Simulation summary

PBEsol gives In2TlKICl3 in #6 a density of 4.753 g/cm³, a mean distance to the nearest neighbour of 2.994 Å, a lattice constant a of 6.538 Å, a lattice constant b of 4.689 Å, a lattice constant c of 8.685 Å and a β of the conventional cell of 112.0 °.